DFT results

an O vacancy with 2 N in place of 2 O beside it near the interface of amorphous Al2O3 on amorphous InGaZnO4 (2.0 Å into the amorphous Al2O3 from interface 1) was studied in HSE06 (remark: one site in one model; this method missed its lab check), where its isotropic part of the 14N hyperfine tensor at the atom with the largest spin, charge state +3 equals 34.0 MHz. Within HSE06, an N dangling bond (backed by two Si and one Ga) near the interface of Si3N4 on the polar faces of GaN (1.4 Å into the amorphous Si3N4 from interface 1, the Ga face, (0001), of GaN against Si3N4) (remark: one site in one model; this method missed its lab check) is found to have an isotropic part of the 14N hyperfine tensor at the atom with the largest spin, charge state 0 of 34.6 MHz. O-deficient site (V_O) with added N close to the a-SiO<sub>2</sub>/a-InGaZnO<sub>4</sub> interface (0.8 Å into the amorphous InGaZnO4 from interface 1) was studied in HSE06 (remark: one site in one model; this method missed its lab check), where its isotropic part of the 14N hyperfine tensor at the atom with the largest spin, charge state +2 equals 42.1 MHz. Ga vacancy near the pseudomorphic Al<sub>0.5</sub>Ga<sub>0.5</sub>N/GaN(0001) interface (6.0 Å into the Al0.5Ga0.5N from interface 2, the N face, (000-1), of GaN against Al0.5Ga0.5N, at a site bonded to 4 N) was studied in HSE06 (remark: one site in one model; the defect moves or rebonds away from this site; this method missed its lab check), where its isotropic part of the 14N hyperfine tensor at the atom with the largest spin, charge state +2 equals 54.1 MHz. Within HSE06, an N dangling bond (backed by three Ga) with added H near the interface of Al2SiO5 on GaN(0001) (1.2 Å into the GaN from interface 2, the N face, (000-1), of GaN against Al2SiO5) (remark: one site in one model; this method missed its lab check) is found to have an isotropic part of the 14N hyperfine tensor at the atom with the largest spin, charge state +1 of 36.0 MHz. O-deficient site (V_O) with added N close to the a-Al<sub>2</sub>O<sub>3</sub>/a-SiO<sub>2</sub> interface (1.2 Å into the amorphous Al2O3 from interface 1) was studied in HSE06 (remark: one site in one model; this method missed its lab check), where its isotropic part of the 14N hyperfine tensor at the atom with the largest spin, charge state 0 equals 23.3 MHz. Within HSE06, O-deficient site (V_O) with added N close to the a-HfO<sub>2</sub>/a-InGa<sub>3</sub>Zn<sub>2</sub>O<sub>8</sub> interface (0.7 Å into the amorphous InGa3Zn2O8 from interface 1) (remark: one site in one model; this method missed its lab check) is found to have an isotropic part of the 14N hyperfine tensor at the atom with the largest spin, charge state +4 of 49.9 MHz. an O vacancy with added N near the interface of amorphous Al2O3 on amorphous In3GaZn2O8 (0.4 Å into the amorphous Al2O3 from interface 2) was studied in HSE06 (remark: one site in one model; this method missed its lab check), where its isotropic part of the 14N hyperfine tensor at the atom with the largest spin, charge state +2 equals 33.4 MHz. an O vacancy with added N near the interface of amorphous Al2O3 on amorphous InGaZn4O7 (2.2 Å into the amorphous InGaZn4O7 from interface 1) was studied in HSE06 (remark: one site in one model; the passivant doesn't stay bonded at the defect; this method missed its lab check), where its isotropic part of the 14N hyperfine tensor at the atom with the largest spin, charge state +4 equals 9.3 MHz.